Computed values

monoclinic LaGaTiO5 in C2/c, electron transport by HSE06 + spin-orbit coupling -> max. power factor/τ (T = 300 K) 19 ×10¹⁰ W/(m K² s), max. power factor/τ (T = 600 K) 42 ×10¹⁰ W/(m K² s), max. power factor/τ (T = 900 K) 56 ×10¹⁰ W/(m K² s)